Simulation summary

Formula	Method	Calculated minimum direct energy gap [eV]	measured
rutile HfO$_2$	HSE06@PBE	5.822	HfO2 (phase not stated): smallest direct gap 5.9 eV